First-principles data

## F6KP (space group R-3), strained +1.8% in shear between [0001] and [11-20]
evGW0@r²SCAN results
remark: doubtful: the cell may not be fully relaxed
calculated minimum direct energy gap: 13.18 eV

## Co6NiPt (space group C2/m), +1.2% strain applied along the [100] axis
GGA-PBEsol results
volume: 11.1 Å³/atom

## BrIn (space group Cmcm), -4.5% biaxial strain in (010), no Poisson relaxation
PET-OMAD-S+D3(BJ) (machine-learned potential) results
elastic strain energy: 27.20 meV per atom
average in-plane normal stress (+ tensile, − compressive): -3.830 GPa

## AlGeHSr (space group P3m1), (10-10)-plane biaxial strain: +2%
GW (G₀W₀@LDA) results
calculated energy gap: 0.94 eV

## CdS3Sn2 (space group Cmmm), ordered, space group Cmmm
r²SCAN results
calculated energy gap: 0.00 eV

## ordered HgSe0.75Te0.25 (space group R3m)
PET-MAD-S 1.6 (machine-learned potential) results
elastic tensor component C44: 11.11 GPa
ν_VRH: 0.366
longitudinal acoustic velocity (polycrystalline average): 2.794 km/s
vt (polycrystal): 1.284 km/s
elastic-constant Debye temperature TD: 136.8 K

## MnCu14Sn (space group P4/mmm)
MACE-MPA-0 (machine-learned potential) results
incompressibility: 123 GPa

## C14H8S2 (space group P2_1/c)
PBEsol+D3(BJ) results
remark: doubtful: it includes the strain energy of another functional's geometry
heat of formation: 0.04 eV atom⁻¹